DFT results

| Formula | Space group | System | Functional | Wavenumber of the lowest-lying optical phonon at the Brillouin zone centre (negative if imaginary) [cm⁻¹] |
|---|---|---|---|---|
| PbSi2Ge3 | I-4m2 | on the lattice of SnSi2Ge3 | MACE-MPA-0 (machine-learned potential) | 54.85 |